First-principles data

According to RPA@r2SCAN, VCoNiSi3 in R3m has a heat of formation of -0.3 eV/atom.
According to MGGAC, Hf2RhTi3 in R-3m, No. 166 has an electronic DOS in a window of about ±0.4 eV centered on the Fermi energy of 1.213 states/eV per atom.
At the TM level, VMn2 in I4/mmm shows an electronic DOS in a window of about ±0.4 eV centered on the Fermi energy of 1.176 states/eV per atom.
According to DFT-HSE06, N4OSSi4 in Cm, No. 8 has a V/N of 12 Å³/atom.